Simulation summary

PET-OMat-S (machine-learned potential) run on tetragonal WO₃ (P4̄2₁m), -0.75% biaxial strain in the (100) plane (remark: doubtful; without LO-TO splitting) finished: maximum zone-center phonon frequency (no LO-TO splitting) = 986 1/cm
rVV10 run on trigonal GaNbN₂ (P3m1) finished: near-Fermi-level density of states (DOS, window half-width ≈ 0.2 eV) = 0.418 states/eV per atom, Fermi-surface average of vF = 3.679 10⁵ m/s
GGA-PBEsol run on Ca2AsP7 (P1) (remark: doubtful: the gap is so narrow that the bands may be inverted) finished: reciprocal of the direction-averaged inverse hole effective mass = 0.532 m_0
PBEsol+D3 run on KCsMg2As2 (P4mm) finished: E_form = -0.8 eV per atom
WC run on monoclinic Cs₂H₂S (C2/c) (remark: doubtful) finished: reciprocal of the direction-averaged inverse hole effective mass = 1.858 m_0
PET-OMAD-S (machine-learned potential) run on tetragonal ordered MgS₀.₅Se₀.₅ (I4̄2d) finished: average volume per atom = 24 Å³ per atom
WC run on tetragonal Pd₃Rh₂ (I4/mmm), on the lattice of Rh2Ni3 finished: near-Fermi-level density of states (DOS, window half-width ≈ 0.2 eV) = 1.393 states/eV per atom
EAM (force field) run on orthorhombic Al₃CuTi₂ (Cmmm) (remark: doubtful: it relaxed to a cell whose proportions differ from the given one's by over 8%; without LO-TO splitting) finished: maximum zone-center phonon frequency (no LO-TO splitting) = 298 1/cm
r2SCAN meta-GGA run on Zr3Ti3Si2P (P-62m) finished: density ρ = 5.421 g/cm3, mean nearest-neighbour distance = 2.647 Å, unit-cell edge length a = 6.962 Å, unit cell dimension c = 3.680 Å, mean bond length between the Si site and its 9 nearest neighbours = 2.765 Å
GAM run on rhombohedral TaLaMg₂O₆ (R3̄) (remark: doubtful) finished: reciprocal of the direction-averaged inverse hole effective mass = 3.581 m_0
HSE12 run on tetragonal AlGa₄N₄As (I4̄m2) finished: average volume per atom = 13 Å³ per atom
AM05 run on tetragonal Y₂SiMoO₈ (I4̄) finished: calculated E_gap = 2.4 eV
DFT-LDA run on trigonal TiW₂SiC₄ (P3m1), +2% biaxial strain in the (0001) plane finished: near-Fermi-level density of states (DOS, window half-width ≈ 0.2 eV) = 0.495 states/eV per atom
GGA-PBEsol run on orthorhombic AgScSrS₃ (Cmcm) (remark: without LO-TO splitting) finished: maximum zone-center phonon frequency (no LO-TO splitting) = 315 1/cm
r2SCAN meta-GGA run on orthorhombic Ca₂AsF (Pmmn) finished: reciprocal of the direction-averaged inverse hole effective mass = 0.365 m_0
DFT-LDA run on tetragonal AgRh₂MgB (P4/mmm) finished: near-Fermi-level density of states (DOS, window half-width ≈ 0.2 eV) = 0.185 states/eV per atom